Simulation summary

Compound	Space group	Case	Theory	Calculated smallest direct gap [eV]
KNaTe (potassium sodium telluride)	#62	(001)-oriented surface, film thickness 4.7 Å	PBE+D4	1.910
MgCdS₂ (magnesium cadmium sulfide)	-	slab cut parallel to the (112̄0) plane, ~8 Å slab cut parallel to {110} of the cubic parent structure, with Se occupying the outermost S sites	HSE06@PBE	2.962
In₃P₂As	#44	(010)-oriented surface, film thickness 12.6 Å	r²SCAN	1.151
gamma-P₃N₅	-	-	r²SCAN	3.951